DFT results

1. bare W(110) surface, C atom (in C10H9ClHf; bonded to H, 2 C and Hf, and to W of the surface; one of 2 alike) of reacted HfCp2Cl2 (split into C10H9ClHf (on W), H (on W) and Cl (on W)), coverage 0.88 per nm²: RPBE ΔSCF on r2SCAN+rVV10 geometries (remark: not checked against measurements; other products may be lower) core-level C 1s binding-energy shift (relative to C bonded to H, 2 C and Hf in gaseous HfCp2Cl2, after adding the adsorbate-free surface's work function) -1.00 eV